Relaxed structures from a DFT study of these cases:
- a 2-atom In cluster on bare C54-TiSi2(001)
- a single In adatom on bare C54-TiSi2(001)
- a 3-atom In cluster on bare C54-TiSi2(001)
- a 4-atom In cluster on bare C54-TiSi2(001)
- a 5-atom In cluster on bare C54-TiSi2(001)
- a 6-atom In cluster on bare C54-TiSi2(001)

They can include metastable forms and reference structures, such as a clean host or a free molecule. Learned potentials proposed many of the starting structures, and made any amorphous part.

A slab (In2Si64Ti32), relaxed in r2SCAN+rVV10 with the first 48 atoms held:
98
Lattice="12.5473 0 0 -1.763 12.492 0 0 0 25" pbc="T T F"
Si 4.962 0.254 2
Ti 2.242 0.781 2
Si 12.07 1.307 2
Si 9.447 1.816 2
Ti 6.727 2.342 2
Si 4.008 2.869 2
Si 1.384 3.377 2
Ti 11.212 3.904 2
Si 8.493 4.43 2
Si 5.869 4.938 2
Ti 3.15 5.465 2
Si 0.43 5.992 2
Si 10.354 6.5 2
Ti 7.634 7.027 2
Si 4.915 7.553 2
Si 2.292 8.062 2
Ti -0.428 8.588 2
Si 9.4 9.115 2
Si 6.776 9.623 2
Ti 4.057 10.15 2
Si 1.338 10.676 2
Si -1.286 11.184 2
Ti 8.542 11.711 2
Si 5.822 12.238 2
Ti 0 0 4.127
Si 9.828 0.527 4.127
Si 7.204 1.035 4.127
Ti 4.485 1.562 4.127
Si 1.765 2.088 4.127
Si 11.689 2.596 4.127
Ti 8.97 3.123 4.127
Si 6.25 3.65 4.127
Si 3.627 4.158 4.127
Ti 0.907 4.684 4.127
Si 10.735 5.211 4.127
Si 8.111 5.719 4.127
Ti 5.392 6.246 4.127
Si 2.673 6.773 4.127
Si 0.049 7.281 4.127
Ti 9.877 7.807 4.127
Si 7.158 8.334 4.127
Si 4.534 8.842 4.127
Ti 1.814 9.369 4.127
Si -0.905 9.896 4.127
Si 9.019 10.404 4.127
Ti 6.299 10.93 4.127
Si 3.58 11.457 4.127
Si 0.956 11.965 4.127
Ti 2.678 3.139 6.232
Si 4.447 5.215 6.245
Si 6.337 7.278 6.245
Ti 8.106 9.353 6.232
Ti 6.273 0 6.345
Si 3.547 0.587 6.329
Si 0.914 1.062 6.265
Si 8.027 2.088 6.287
Si 5.416 2.602 6.265
Si -0.056 3.694 6.287
Si 9.88 4.195 6.263
Ti 7.184 4.691 6.283
Si 1.84 5.686 6.285
Ti -0.882 6.246 6.251
Si 8.944 6.806 6.285
Ti 3.6 7.801 6.283
Si 0.903 8.297 6.262
Si 10.84 8.798 6.287
Si 5.368 9.89 6.265
Si 2.757 10.404 6.287
Si 9.87 11.43 6.265
Si 7.237 11.905 6.329
Ti 10.741 1.563 6.352
Ti 0.043 10.929 6.352
Si 11.27 0.053 8.394
Ti 0.375 2.378 8.394
Si 10.193 3.068 8.387
Si 7.624 3.275 8.381
Ti 4.936 3.937 8.38
Si 2.224 4.335 8.424
Si -0.435 5.022 8.44
Ti 9.36 5.512 8.408
Si 6.653 6.076 8.352
Si 4.132 6.418 8.353
Ti 1.424 6.979 8.408
Si 11.219 7.471 8.439
Si 8.56 8.158 8.425
Ti 5.849 8.557 8.38
Si 3.159 9.216 8.38
Si 0.59 9.423 8.388
Ti 10.409 10.114 8.394
Si -0.486 12.439 8.395
Ti 8.518 0.762 8.464
Si 5.722 1.448 8.47
Si 3.116 1.985 8.454
Si 7.668 10.507 8.455
Si 5.058 11.043 8.469
Ti 2.265 11.729 8.463
In 6.284 0.004 10.582
In 4.469 12.458 13.437

A slab (In2Si64Ti32), relaxed in RPBE with the first 48 atoms held:
98
Lattice="12.5473 0 0 -1.763 12.492 0 0 0 25" pbc="T T F"
Si 4.962 0.254 2
Ti 2.242 0.781 2
Si 12.07 1.307 2
Si 9.447 1.816 2
Ti 6.727 2.342 2
Si 4.008 2.869 2
Si 1.384 3.377 2
Ti 11.212 3.904 2
Si 8.493 4.43 2
Si 5.869 4.938 2
Ti 3.15 5.465 2
Si 0.43 5.992 2
Si 10.354 6.5 2
Ti 7.634 7.027 2
Si 4.915 7.553 2
Si 2.292 8.062 2
Ti -0.428 8.588 2
Si 9.4 9.115 2
Si 6.776 9.623 2
Ti 4.057 10.15 2
Si 1.338 10.676 2
Si -1.286 11.184 2
Ti 8.542 11.711 2
Si 5.822 12.238 2
Ti 0 0 4.127
Si 9.828 0.527 4.127
Si 7.204 1.035 4.127
Ti 4.485 1.562 4.127
Si 1.765 2.088 4.127
Si 11.689 2.596 4.127
Ti 8.97 3.123 4.127
Si 6.25 3.65 4.127
Si 3.627 4.158 4.127
Ti 0.907 4.684 4.127
Si 10.735 5.211 4.127
Si 8.111 5.719 4.127
Ti 5.392 6.246 4.127
Si 2.673 6.773 4.127
Si 0.049 7.281 4.127
Ti 9.877 7.807 4.127
Si 7.158 8.334 4.127
Si 4.534 8.842 4.127
Ti 1.814 9.369 4.127
Si -0.905 9.896 4.127
Si 9.019 10.404 4.127
Ti 6.299 10.93 4.127
Si 3.58 11.457 4.127
Si 0.956 11.965 4.127
Si 3.534 0.568 6.307
Si 0.916 1.076 6.313
Ti 10.757 1.551 6.324
Si 8.048 2.046 6.293
Si 5.43 2.547 6.314
Ti 2.706 3.127 6.301
Si 4.489 5.194 6.286
Ti 11.662 6.249 6.32
Si 8.942 6.802 6.329
Si 6.308 7.301 6.295
Ti 3.606 7.816 6.349
Si 0.894 8.319 6.304
Si 10.813 8.818 6.319
Ti 8.079 9.367 6.277
Si 5.351 9.934 6.322
Si 2.727 10.433 6.294
Si 9.854 11.447 6.304
Si 7.246 11.928 6.321
Ti 4.507 12.483 6.271
Si -0.043 3.69 6.367
Si 9.899 4.136 6.355
Ti 7.187 4.674 6.357
Si 1.854 5.678 6.357
Ti 0.018 10.941 6.356
Si 11.235 0.145 8.435
Si 7.737 3.178 8.44
Ti 5.058 3.879 8.447
Si 6.645 6.163 8.439
Si 4.111 6.305 8.433
Si 3.099 9.308 8.445
Si 0.55 9.489 8.447
Ti 8.534 0.698 8.483
Si 5.851 1.226 8.49
Si 3.215 1.852 8.466
Ti 0.401 2.38 8.534
Si 10.245 2.845 8.548
Ti 9.326 5.482 8.496
Ti 1.459 7.04 8.49
Si 11.149 7.559 8.481
Si 8.506 8.144 8.507
Ti 5.772 8.622 8.466
Ti 10.376 10.14 8.481
Si 7.643 10.57 8.505
Si 4.909 11.259 8.498
Ti 2.197 11.758 8.466
Si -0.514 12.4 8.458
Si 2.328 4.324 8.582
Si -0.45 5.095 8.598
In 10.799 4.066 10.946
In 1.164 5.078 10.986

A slab (In2Si64Ti32), relaxed in PBEsol with the first 48 atoms held:
98
Lattice="12.5473 0 0 -1.763 12.492 0 0 0 25" pbc="T T F"
Si 4.962 0.254 2
Ti 2.242 0.781 2
Si 12.07 1.307 2
Si 9.447 1.816 2
Ti 6.727 2.342 2
Si 4.008 2.869 2
Si 1.384 3.377 2
Ti 11.212 3.904 2
Si 8.493 4.43 2
Si 5.869 4.938 2
Ti 3.15 5.465 2
Si 0.43 5.992 2
Si 10.354 6.5 2
Ti 7.634 7.027 2
Si 4.915 7.553 2
Si 2.292 8.062 2
Ti -0.428 8.588 2
Si 9.4 9.115 2
Si 6.776 9.623 2
Ti 4.057 10.15 2
Si 1.338 10.676 2
Si -1.286 11.184 2
Ti 8.542 11.711 2
Si 5.822 12.238 2
Ti 0 0 4.127
Si 9.828 0.527 4.127
Si 7.204 1.035 4.127
Ti 4.485 1.562 4.127
Si 1.765 2.088 4.127
Si 11.689 2.596 4.127
Ti 8.97 3.123 4.127
Si 6.25 3.65 4.127
Si 3.627 4.158 4.127
Ti 0.907 4.684 4.127
Si 10.735 5.211 4.127
Si 8.111 5.719 4.127
Ti 5.392 6.246 4.127
Si 2.673 6.773 4.127
Si 0.049 7.281 4.127
Ti 9.877 7.807 4.127
Si 7.158 8.334 4.127
Si 4.534 8.842 4.127
Ti 1.814 9.369 4.127
Si -0.905 9.896 4.127
Si 9.019 10.404 4.127
Ti 6.299 10.93 4.127
Si 3.58 11.457 4.127
Si 0.956 11.965 4.127
Si 8.06 2.04 6.247
Si 4.502 5.189 6.242
Si 6.297 7.307 6.249
Ti 8.082 9.368 6.244
Si 2.715 10.433 6.248
Ti 4.506 12.481 6.239
Si 3.543 0.56 6.262
Si 0.902 1.086 6.269
Ti 10.755 1.547 6.282
Si 5.421 2.55 6.268
Ti 2.713 3.122 6.262
Si -0.031 3.683 6.316
Si 9.886 4.138 6.307
Ti 7.186 4.673 6.324
Si 1.846 5.679 6.313
Ti 11.66 6.257 6.268
Si 8.954 6.795 6.282
Ti 3.611 7.814 6.316
Si 0.911 8.308 6.26
Si 10.803 8.824 6.271
Si 5.362 9.929 6.277
Ti 0.018 10.94 6.326
Si 9.866 11.446 6.259
Si 7.238 11.933 6.277
Si 11.231 0.138 8.359
Ti 8.527 0.713 8.396
Si 5.844 1.254 8.4
Si 3.215 1.825 8.381
Si 10.254 2.848 8.447
Si 7.733 3.175 8.358
Ti 5.043 3.88 8.358
Si -0.437 5.077 8.446
Ti 9.341 5.478 8.411
Si 6.647 6.164 8.354
Si 4.099 6.295 8.356
Ti 1.447 7.033 8.415
Si 11.15 7.569 8.391
Si 8.513 8.111 8.41
Ti 5.784 8.615 8.38
Si 3.104 9.306 8.361
Si 0.545 9.475 8.363
Ti 10.356 10.139 8.386
Si 7.62 10.598 8.411
Si 4.935 11.236 8.408
Ti 2.221 11.752 8.376
Si -0.507 12.41 8.372
Ti 0.402 2.384 8.453
Si 2.319 4.325 8.483
In 10.84 4.146 10.72
In 1.099 5.096 10.767

A slab (In2Si64Ti32), relaxed in RPBE with the first 48 atoms held:
98
Lattice="12.5473 0 0 -1.763 12.492 0 0 0 25" pbc="T T F"
Si 4.962 0.254 2
Ti 2.242 0.781 2
Si 12.07 1.307 2
Si 9.447 1.816 2
Ti 6.727 2.342 2
Si 4.008 2.869 2
Si 1.384 3.377 2
Ti 11.212 3.904 2
Si 8.493 4.43 2
Si 5.869 4.938 2
Ti 3.15 5.465 2
Si 0.43 5.992 2
Si 10.354 6.5 2
Ti 7.634 7.027 2
Si 4.915 7.553 2
Si 2.292 8.062 2
Ti -0.428 8.588 2
Si 9.4 9.115 2
Si 6.776 9.623 2
Ti 4.057 10.15 2
Si 1.338 10.676 2
Si -1.286 11.184 2
Ti 8.542 11.711 2
Si 5.822 12.238 2
Ti 0 0 4.127
Si 9.828 0.527 4.127
Si 7.204 1.035 4.127
Ti 4.485 1.562 4.127
Si 1.765 2.088 4.127
Si 11.689 2.596 4.127
Ti 8.97 3.123 4.127
Si 6.25 3.65 4.127
Si 3.627 4.158 4.127
Ti 0.907 4.684 4.127
Si 10.735 5.211 4.127
Si 8.111 5.719 4.127
Ti 5.392 6.246 4.127
Si 2.673 6.773 4.127
Si 0.049 7.281 4.127
Ti 9.877 7.807 4.127
Si 7.158 8.334 4.127
Si 4.534 8.842 4.127
Ti 1.814 9.369 4.127
Si -0.905 9.896 4.127
Si 9.019 10.404 4.127
Ti 6.299 10.93 4.127
Si 3.58 11.457 4.127
Si 0.956 11.965 4.127
Si 3.542 0.569 6.331
Si 0.924 1.058 6.302
Ti 10.759 1.554 6.327
Si 8.04 2.083 6.316
Ti 2.699 3.123 6.29
Si -0.045 3.692 6.332
Si 9.888 4.173 6.328
Si 4.473 5.196 6.328
Si 1.859 5.677 6.332
Ti 11.663 6.247 6.29
Si 6.322 7.287 6.316
Ti 3.603 7.815 6.327
Si 0.891 8.311 6.302
Si 10.819 8.8 6.331
Ti 8.092 9.373 6.269
Si 5.351 9.94 6.314
Si 2.728 10.428 6.303
Si 9.87 11.433 6.303
Si 7.248 11.921 6.314
Ti 4.506 12.488 6.269
Si 5.444 2.561 6.352
Ti 7.181 4.685 6.381
Si 8.917 6.808 6.352
Ti 0.026 10.931 6.354
Si 11.273 0.116 8.444
Si 3.088 9.253 8.443
Ti 8.596 0.738 8.457
Si 5.886 1.191 8.512
Si 3.129 1.895 8.527
Ti 0.376 2.373 8.485
Si 10.228 2.952 8.453
Ti 4.994 3.876 8.544
Si 2.243 4.335 8.518
Si -0.43 5.034 8.518
Ti 9.367 5.493 8.545
Si 4.133 6.417 8.453
Ti 1.437 6.996 8.485
Si 11.232 7.474 8.526
Si 8.476 8.178 8.512
Ti 5.766 8.631 8.457
Si 0.541 9.46 8.451
Ti 10.393 10.116 8.476
Si 7.639 10.58 8.498
Si 4.959 11.281 8.498
Ti 2.206 11.745 8.476
Si -0.49 12.402 8.451
Si 7.679 3.244 8.56
Si 6.683 6.126 8.559
In 7.183 4.686 10.813
In 7.115 4.67 13.787

A slab (In2Si64Ti32), relaxed in PBEsol with the first 48 atoms held:
98
Lattice="12.5473 0 0 -1.763 12.492 0 0 0 25" pbc="T T F"
Si 4.962 0.254 2
Ti 2.242 0.781 2
Si 12.07 1.307 2
Si 9.447 1.816 2
Ti 6.727 2.342 2
Si 4.008 2.869 2
Si 1.384 3.377 2
Ti 11.212 3.904 2
Si 8.493 4.43 2
Si 5.869 4.938 2
Ti 3.15 5.465 2
Si 0.43 5.992 2
Si 10.354 6.5 2
Ti 7.634 7.027 2
Si 4.915 7.553 2
Si 2.292 8.062 2
Ti -0.428 8.588 2
Si 9.4 9.115 2
Si 6.776 9.623 2
Ti 4.057 10.15 2
Si 1.338 10.676 2
Si -1.286 11.184 2
Ti 8.542 11.711 2
Si 5.822 12.238 2
Ti 0 0 4.127
Si 9.828 0.527 4.127
Si 7.204 1.035 4.127
Ti 4.485 1.562 4.127
Si 1.765 2.088 4.127
Si 11.689 2.596 4.127
Ti 8.97 3.123 4.127
Si 6.25 3.65 4.127
Si 3.627 4.158 4.127
Ti 0.907 4.684 4.127
Si 10.735 5.211 4.127
Si 8.111 5.719 4.127
Ti 5.392 6.246 4.127
Si 2.673 6.773 4.127
Si 0.049 7.281 4.127
Ti 9.877 7.807 4.127
Si 7.158 8.334 4.127
Si 4.534 8.842 4.127
Ti 1.814 9.369 4.127
Si -0.905 9.896 4.127
Si 9.019 10.404 4.127
Ti 6.299 10.93 4.127
Si 3.58 11.457 4.127
Si 0.956 11.965 4.127
Ti 8.092 9.372 6.229
Ti 4.506 12.489 6.229
Si 3.551 0.563 6.283
Si 0.912 1.063 6.255
Ti 10.764 1.551 6.293
Si 8.059 2.066 6.261
Si 5.436 2.562 6.311
Ti 2.699 3.123 6.258
Si -0.034 3.685 6.285
Si 9.876 4.175 6.284
Ti 7.181 4.684 6.34
Si 4.486 5.194 6.284
Si 1.848 5.684 6.285
Ti 11.663 6.246 6.258
Si 8.925 6.807 6.311
Si 6.303 7.303 6.261
Ti 3.598 7.818 6.292
Si 0.902 8.306 6.255
Si 10.811 8.806 6.283
Si 5.357 9.94 6.268
Si 2.714 10.436 6.255
Ti 0.026 10.93 6.323
Si 9.885 11.425 6.255
Si 7.241 11.921 6.267
Si 11.267 0.105 8.356
Ti 8.592 0.734 8.365
Si 5.883 1.2 8.427
Si 3.174 1.868 8.426
Ti 0.399 2.369 8.394
Si 10.248 2.953 8.37
Si 2.238 4.375 8.419
Si -0.425 4.995 8.419
Si 6.676 6.179 8.45
Si 4.114 6.416 8.371
Ti 1.415 7 8.394
Si 11.188 7.501 8.426
Si 8.479 8.169 8.427
Ti 5.769 8.635 8.366
Si 3.095 9.264 8.356
Si 0.537 9.453 8.365
Ti 10.377 10.118 8.388
Si 7.626 10.59 8.408
Si 4.973 11.272 8.409
Ti 2.222 11.742 8.388
Si -0.486 12.408 8.365
Si 7.686 3.19 8.45
Ti 4.999 3.892 8.461
Ti 9.362 5.477 8.461
In 7.181 4.684 10.557
In 7.145 4.689 13.398

A slab (In3Si64Ti32), relaxed in r2SCAN+rVV10 with the first 48 atoms held:
99
Lattice="12.5473 0 0 -1.763 12.492 0 0 0 25" pbc="T T F"
Si 4.962 0.254 2
Ti 2.242 0.781 2
Si 12.07 1.307 2
Si 9.447 1.816 2
Ti 6.727 2.342 2
Si 4.008 2.869 2
Si 1.384 3.377 2
Ti 11.212 3.904 2
Si 8.493 4.43 2
Si 5.869 4.938 2
Ti 3.15 5.465 2
Si 0.43 5.992 2
Si 10.354 6.5 2
Ti 7.634 7.027 2
Si 4.915 7.553 2
Si 2.292 8.062 2
Ti -0.428 8.588 2
Si 9.4 9.115 2
Si 6.776 9.623 2
Ti 4.057 10.15 2
Si 1.338 10.676 2
Si -1.286 11.184 2
Ti 8.542 11.711 2
Si 5.822 12.238 2
Ti 0 0 4.127
Si 9.828 0.527 4.127
Si 7.204 1.035 4.127
Ti 4.485 1.562 4.127
Si 1.765 2.088 4.127
Si 11.689 2.596 4.127
Ti 8.97 3.123 4.127
Si 6.25 3.65 4.127
Si 3.627 4.158 4.127
Ti 0.907 4.684 4.127
Si 10.735 5.211 4.127
Si 8.111 5.719 4.127
Ti 5.392 6.246 4.127
Si 2.673 6.773 4.127
Si 0.049 7.281 4.127
Ti 9.877 7.807 4.127
Si 7.158 8.334 4.127
Si 4.534 8.842 4.127
Ti 1.814 9.369 4.127
Si -0.905 9.896 4.127
Si 9.019 10.404 4.127
Ti 6.299 10.93 4.127
Si 3.58 11.457 4.127
Si 0.956 11.965 4.127
Si 8.039 2.091 6.244
Si 9.887 4.17 6.23
Si 8.94 6.779 6.229
Ti 6.269 0.01 6.257
Si 3.554 0.545 6.278
Si 0.919 1.05 6.26
Ti 10.756 1.553 6.325
Si 5.411 2.595 6.296
Ti 2.697 3.108 6.275
Si -0.035 3.682 6.316
Ti 7.173 4.69 6.303
Si 4.453 5.247 6.341
Si 1.86 5.666 6.332
Ti -0.878 6.242 6.264
Si 6.316 7.297 6.297
Ti 3.609 7.824 6.285
Si 0.91 8.286 6.265
Si 10.82 8.793 6.261
Ti 8.094 9.379 6.301
Si 5.36 9.927 6.279
Si 2.739 10.4 6.27
Ti 0.026 10.914 6.336
Si 9.867 11.441 6.252
Si 7.228 11.97 6.254
Si 10.251 3.065 8.344
Si 7.713 3.256 8.338
Si 8.581 7.922 8.335
Si 11.279 0.045 8.387
Ti 8.554 0.808 8.383
Si 5.831 1.3 8.417
Si 3.227 1.769 8.405
Ti 0.357 2.32 8.414
Ti 9.359 5.459 8.357
Si 6.705 6.077 8.428
Ti 1.352 6.968 8.45
Si 11.143 7.538 8.388
Ti 5.881 8.665 8.426
Si 3.12 9.208 8.381
Si 0.549 9.427 8.381
Ti 10.359 10.096 8.357
Si 7.578 10.819 8.374
Si 4.978 11.228 8.397
Ti 2.248 11.712 8.405
Si -0.497 12.388 8.373
Ti 5.01 3.922 8.468
Si 2.295 4.186 8.514
Si -0.537 5.026 8.482
Si 4.071 6.659 8.482
In 3.179 5.444 10.735
In 0.604 4.148 10.795
In 5.705 6.835 10.843

A slab (In3Si64Ti32), relaxed in r2SCAN+rVV10 with the first 48 atoms held:
99
Lattice="12.5473 0 0 -1.763 12.492 0 0 0 25" pbc="T T F"
Si 4.962 0.254 2
Ti 2.242 0.781 2
Si 12.07 1.307 2
Si 9.447 1.816 2
Ti 6.727 2.342 2
Si 4.008 2.869 2
Si 1.384 3.377 2
Ti 11.212 3.904 2
Si 8.493 4.43 2
Si 5.869 4.938 2
Ti 3.15 5.465 2
Si 0.43 5.992 2
Si 10.354 6.5 2
Ti 7.634 7.027 2
Si 4.915 7.553 2
Si 2.292 8.062 2
Ti -0.428 8.588 2
Si 9.4 9.115 2
Si 6.776 9.623 2
Ti 4.057 10.15 2
Si 1.338 10.676 2
Si -1.286 11.184 2
Ti 8.542 11.711 2
Si 5.822 12.238 2
Ti 0 0 4.127
Si 9.828 0.527 4.127
Si 7.204 1.035 4.127
Ti 4.485 1.562 4.127
Si 1.765 2.088 4.127
Si 11.689 2.596 4.127
Ti 8.97 3.123 4.127
Si 6.25 3.65 4.127
Si 3.627 4.158 4.127
Ti 0.907 4.684 4.127
Si 10.735 5.211 4.127
Si 8.111 5.719 4.127
Ti 5.392 6.246 4.127
Si 2.673 6.773 4.127
Si 0.049 7.281 4.127
Ti 9.877 7.807 4.127
Si 7.158 8.334 4.127
Si 4.534 8.842 4.127
Ti 1.814 9.369 4.127
Si -0.905 9.896 4.127
Si 9.019 10.404 4.127
Ti 6.299 10.93 4.127
Si 3.58 11.457 4.127
Si 0.956 11.965 4.127
Si 8.056 2.086 6.25
Si 9.867 4.198 6.246
Ti 11.642 6.246 6.23
Si 6.317 7.319 6.248
Ti 8.108 9.373 6.232
Si 9.887 11.409 6.248
Ti 6.28 0.007 6.283
Si 3.539 0.54 6.285
Si 0.911 1.036 6.265
Ti 10.749 1.551 6.34
Si 5.399 2.583 6.323
Ti 2.689 3.121 6.301
Si -0.046 3.707 6.294
Ti 7.181 4.695 6.337
Si 4.454 5.204 6.317
Si 1.852 5.705 6.289
Si 8.938 6.819 6.286
Ti 3.617 7.806 6.33
Si 0.897 8.296 6.259
Si 10.833 8.796 6.282
Si 5.376 9.922 6.262
Si 2.731 10.427 6.254
Ti 0.021 10.917 6.303
Si 7.245 11.909 6.276
Si 3.106 9.276 8.349
Si 11.296 0.009 8.37
Ti 8.649 0.775 8.353
Si 3.026 1.726 8.435
Ti 0.313 2.332 8.415
Si 10.229 3.094 8.36
Si 7.713 3.187 8.378
Si 2.043 4.406 8.434
Si -0.442 5.046 8.439
Ti 9.363 5.511 8.388
Si 6.745 6.248 8.38
Ti 1.413 7.03 8.426
Si 11.234 7.45 8.422
Si 8.539 8.189 8.443
Ti 5.85 8.656 8.384
Si 0.563 9.48 8.358
Ti 10.411 10.086 8.399
Si 7.713 10.604 8.428
Si 5.087 11.182 8.365
Ti 2.265 11.715 8.396
Si -0.489 12.374 8.375
Si 5.914 1.306 8.474
Ti 4.824 3.826 8.463
Si 4.236 6.439 8.464
In 4.452 1.211 10.72
In 2.996 5.652 10.688
In 2.039 2.889 10.869

A slab (In3Si64Ti32), relaxed in RPBE with the first 48 atoms held:
99
Lattice="12.5473 0 0 -1.763 12.492 0 0 0 25" pbc="T T F"
Si 4.962 0.254 2
Ti 2.242 0.781 2
Si 12.07 1.307 2
Si 9.447 1.816 2
Ti 6.727 2.342 2
Si 4.008 2.869 2
Si 1.384 3.377 2
Ti 11.212 3.904 2
Si 8.493 4.43 2
Si 5.869 4.938 2
Ti 3.15 5.465 2
Si 0.43 5.992 2
Si 10.354 6.5 2
Ti 7.634 7.027 2
Si 4.915 7.553 2
Si 2.292 8.062 2
Ti -0.428 8.588 2
Si 9.4 9.115 2
Si 6.776 9.623 2
Ti 4.057 10.15 2
Si 1.338 10.676 2
Si -1.286 11.184 2
Ti 8.542 11.711 2
Si 5.822 12.238 2
Ti 0 0 4.127
Si 9.828 0.527 4.127
Si 7.204 1.035 4.127
Ti 4.485 1.562 4.127
Si 1.765 2.088 4.127
Si 11.689 2.596 4.127
Ti 8.97 3.123 4.127
Si 6.25 3.65 4.127
Si 3.627 4.158 4.127
Ti 0.907 4.684 4.127
Si 10.735 5.211 4.127
Si 8.111 5.719 4.127
Ti 5.392 6.246 4.127
Si 2.673 6.773 4.127
Si 0.049 7.281 4.127
Ti 9.877 7.807 4.127
Si 7.158 8.334 4.127
Si 4.534 8.842 4.127
Ti 1.814 9.369 4.127
Si -0.905 9.896 4.127
Si 9.019 10.404 4.127
Ti 6.299 10.93 4.127
Si 3.58 11.457 4.127
Si 0.956 11.965 4.127
Ti 6.28 0.007 6.314
Si 3.538 0.545 6.339
Si 0.928 1.026 6.312
Si 8.05 2.09 6.292
Si -0.041 3.693 6.332
Si 9.878 4.185 6.289
Ti 7.177 4.694 6.349
Si 4.451 5.214 6.349
Si 1.848 5.702 6.341
Ti 11.648 6.245 6.273
Si 8.932 6.808 6.319
Si 6.327 7.304 6.298
Ti 3.609 7.809 6.335
Si 0.885 8.313 6.304
Si 10.827 8.805 6.318
Ti 8.101 9.371 6.277
Si 5.37 9.916 6.305
Si 2.742 10.418 6.299
Ti 0.022 10.921 6.312
Si 9.876 11.423 6.293
Si 7.248 11.921 6.309
Ti 10.757 1.552 6.353
Si 5.406 2.581 6.359
Ti 2.693 3.122 6.353
Si 11.301 0.062 8.438
Ti 8.633 0.777 8.438
Si 10.232 3.049 8.425
Si 7.689 3.226 8.448
Si 3.112 9.219 8.423
Si 0.536 9.548 8.434
Si 5.066 11.184 8.435
Si 5.885 1.286 8.541
Ti 0.328 2.325 8.495
Ti 4.881 3.862 8.528
Si -0.434 5.009 8.498
Ti 9.357 5.495 8.471
Si 6.682 6.157 8.454
Si 4.143 6.483 8.522
Ti 1.378 7.042 8.508
Si 11.202 7.473 8.477
Si 8.551 8.13 8.486
Ti 5.862 8.647 8.473
Ti 10.395 10.097 8.483
Si 7.7 10.641 8.483
Ti 2.273 11.703 8.488
Si -0.448 12.323 8.455
Si 3.067 1.764 8.559
Si 2.116 4.399 8.553
In 4.528 1.227 10.941
In 3.045 5.724 10.906
In 1.976 2.89 11.103

A slab (In3Si64Ti32), relaxed in PBEsol with the first 48 atoms held:
99
Lattice="12.5473 0 0 -1.763 12.492 0 0 0 25" pbc="T T F"
Si 4.962 0.254 2
Ti 2.242 0.781 2
Si 12.07 1.307 2
Si 9.447 1.816 2
Ti 6.727 2.342 2
Si 4.008 2.869 2
Si 1.384 3.377 2
Ti 11.212 3.904 2
Si 8.493 4.43 2
Si 5.869 4.938 2
Ti 3.15 5.465 2
Si 0.43 5.992 2
Si 10.354 6.5 2
Ti 7.634 7.027 2
Si 4.915 7.553 2
Si 2.292 8.062 2
Ti -0.428 8.588 2
Si 9.4 9.115 2
Si 6.776 9.623 2
Ti 4.057 10.15 2
Si 1.338 10.676 2
Si -1.286 11.184 2
Ti 8.542 11.711 2
Si 5.822 12.238 2
Ti 0 0 4.127
Si 9.828 0.527 4.127
Si 7.204 1.035 4.127
Ti 4.485 1.562 4.127
Si 1.765 2.088 4.127
Si 11.689 2.596 4.127
Ti 8.97 3.123 4.127
Si 6.25 3.65 4.127
Si 3.627 4.158 4.127
Ti 0.907 4.684 4.127
Si 10.735 5.211 4.127
Si 8.111 5.719 4.127
Ti 5.392 6.246 4.127
Si 2.673 6.773 4.127
Si 0.049 7.281 4.127
Ti 9.877 7.807 4.127
Si 7.158 8.334 4.127
Si 4.534 8.842 4.127
Ti 1.814 9.369 4.127
Si -0.905 9.896 4.127
Si 9.019 10.404 4.127
Ti 6.299 10.93 4.127
Si 3.58 11.457 4.127
Si 0.956 11.965 4.127
Si 8.06 2.089 6.245
Si 9.87 4.186 6.244
Ti 11.647 6.245 6.242
Si 6.316 7.301 6.249
Ti 8.102 9.371 6.249
Si 9.885 11.423 6.248
Ti 6.284 0.004 6.291
Si 3.555 0.529 6.28
Si 0.91 1.032 6.268
Ti 10.751 1.553 6.317
Si 5.389 2.594 6.311
Ti 2.692 3.12 6.295
Si -0.033 3.687 6.287
Ti 7.184 4.692 6.316
Si 4.461 5.207 6.306
Si 1.836 5.718 6.281
Si 8.948 6.8 6.271
Ti 3.613 7.806 6.306
Si 0.899 8.311 6.259
Si 10.817 8.813 6.27
Si 5.387 9.903 6.255
Si 2.729 10.416 6.256
Ti 0.018 10.922 6.282
Si 7.235 11.93 6.261
Ti 8.609 0.78 8.347
Si 10.248 3.046 8.345
Si 11.294 0.073 8.353
Si 5.885 1.339 8.441
Si 3.066 1.725 8.411
Ti 0.352 2.329 8.417
Si 7.7 3.227 8.366
Si 2.084 4.433 8.409
Si -0.426 4.99 8.416
Ti 9.381 5.491 8.38
Si 6.712 6.166 8.368
Si 4.171 6.473 8.436
Ti 1.378 7.044 8.416
Si 11.205 7.512 8.387
Si 8.584 8.099 8.395
Ti 5.883 8.633 8.377
Si 3.118 9.224 8.354
Si 0.543 9.539 8.353
Ti 10.384 10.11 8.391
Si 7.684 10.682 8.391
Si 5.067 11.133 8.352
Ti 2.294 11.706 8.397
Si -0.449 12.335 8.374
Ti 4.831 3.85 8.456
In 4.453 1.171 10.717
In 2.929 5.713 10.692
In 2.1 2.911 10.817
